* InGaZnO4 (IGZO) [#10], (N_O–Si_Ga) defect complex, Ga and Zn ordered in rows, charge +1, spin 1/2, on the O site with 2 Ga and 2 Zn at a mean 2.03 Å, about C1 symmetry, nucleus: Zn with 4 O at 1.94 to 1.98 Å, 2.59 Å from the atom with the most spin: HSE ⁶⁷Zn electric quadrupole coupling e²qQ/h -6.70 MHz, η_EFG 0.71, integrated spin magnetization in the atom's Voronoi volume 0.010 electrons, net s-electron spin within the atom's projector augmented-wave sphere -0.003 electrons, site-projected net spin of p character (PAW sphere) -0.003 electrons, d-projected spin magnetization within the atom's PAW sphere 0.012 electrons
* wurtzite ZnO [P63mc], vacancy of Zn, charge +1, spin 3/2, about C3v symmetry, nucleus: Zn with 4 O at 1.94 to 2.01 Å, 2.01 Å from the atom with the most spin, mean of 3 alike: PBEsol on HSE06 geometries ⁶⁷Zn electric quadrupole coupling e²qQ/h 10.2 MHz, integrated spin magnetization in the atom's Voronoi volume 0.023 electrons